Computed values

iridium in No. 225, Mn_{Ir} center, supercell with 108 lattice sites by r2SCAN → Bader charge of Mn 0.99 e, shortest Mn-Ir distance 2.71 Å, displacement of Mn off the lattice site 0.00 Å, coordination number of Mn 12, relaxation volume -1.0 Å³, isotropic value of the elastic dipole tensor -2.4 eV
interstitially incorporated Mn in amorphous Si3N4, net charge +1, mean of the cells by r2SCAN (remark: a learned potential made the glass) → Bader charge of Mn (at the transition state of migration) 1.07 e, net spin moment (at the transition state of migration) 4 μB, distance from Mn to its nearest atom (at the transition state of migration) 1.93 Å, strain energy of the glass (at the transition state of migration) 3.50 eV
rhodium aluminide in No. 221, Mn_{Al} center by r2SCAN → Bader charge of Mn 0.84 e, magnetic moment of Mn 3.91 μB, relaxation volume 1.6 Å³, shortest Mn-Rh distance 2.62 Å, shortest Mn-Al distance 2.96 Å
Mo2C in Pbcn, Mn on Mo's site by r2SCAN → Bader charge of Mn 0.82 e, magnetic moment of Mn 3.22 μB, relaxation volume -1.7 Å³, shortest Mn-C distance 2.07 Å